Simulation summary

According to HISS, O_i near the a-HfO₂/a-InGa₃Zn₂O₈ interface (0.4 Å into the amorphous InGa3Zn2O8 from interface 2, bonded to 1 Ga + 1 Hf + 1 O at charge 0, bonded to 1 Ga + 2 Hf + 1 Zn at charge -2) (remark: one site in one model; shallow levels aren't counted) has an equilibrium trap charge state with EF at Ev of a-InGa₃Zn₂O₈ of 0.00 e and an equilibrium charge state at EF = EC in a-InGa₃Zn₂O₈ of -2 e.